Calculated properties

With r²SCAN, we obtain for BePt4S5(102) surface (P-4m2, #115) (remark: may be polar) an E_surf of 1.18 J m⁻².
Calculations on alpha-PbO2-type GeO2(011) surface with r²SCAN yield an E_surf of 1.43 J m⁻².
Calculations on TaBe3(0001) surface (R-3m, #166) with r²SCAN yield an E_surf of 2.85 J m⁻².
Calculations on Hf3Be2C4(10-17) surface (R-3m, #166) with r²SCAN yield an E_surf of 1.72 J m⁻².
With r²SCAN, we obtain for AgCuP2S2(10-10) surface (P31, #144) (remark: may be polar) an E_surf of 0.52 J m⁻².
Calculations on TlNbI3BrCl2(100) surface (P1, #1) with r2SCAN+rVV10 (remark: may be polar) yield an E_surf of 0.17 J m⁻².
With r²SCAN, we obtain for GaSi4As(112) surface (P212121, #19) (remark: may be polar) an E_surf of 1.12 J m⁻².
With r²SCAN, we obtain for the (102) surface of Li5Al10Nb3V2N20 (P21) (remark: may be polar) an E_surf of 1.92 J m⁻².